## anatase TiO2 with 2 W_Ti + 1 Ti vacancy per 8 f.u., lowest arrangement found, stress-free, space group P2, the ideal anatase cell's axes a ≤ b, single domain at 0 K and fixed strain
r²SCAN+rVV10 with PBEsol's Born charges and ε∞ results
remark: this method missed its lab check; the cell is polar, so this may be a frozen ferroelectric's response
mean static permittivity: 40.3
static permittivity along a: 50.4
static permittivity along b: 50.4
static permittivity along c: 20.0

## tetragonal (P42/nmc) HfO2 with Ba on 3.12% of the cation sites and compensating vacancies on 1.56% of the O sites, stress-free, one quasi-random Hf31BaO63 cell
r²SCAN+rVV10 results
remark: this method missed its lab check; the tetragonal cell is distorted, and is tetragonal only on average
mean static permittivity (at fixed strain): 34.0
lowest principal static permittivity (at fixed strain): 26.8
middle principal static permittivity (at fixed strain): 30.7
highest principal static permittivity (at fixed strain): 44.5